formula; symmetry; theory; average nearest-neighbor distance around Mg (CN = 5) [Å]
Mg2ZnSiO5; Cmme; DFT-PBE; 2.095